First-principles data

formula, space group, theory, result
Li7W5O16, P1, r²SCAN+U, lowest optical vibration 65 cm⁻¹
Bi3SbTe6, "R3m, no. 160", r²SCAN+rVV10, "lowest optical vibration 15 cm⁻¹; highest vibration at Γ, with the longitudinal shift 164 cm⁻¹"
corundum-type gallium sesquioxide, -, r²SCAN, lowest optical vibration 158 cm⁻¹; width of negative permittivity between 770 and 1250 cm⁻¹ 0 cm⁻¹
InV3O8, P1, r²SCAN+U, lowest optical vibration 111 cm⁻¹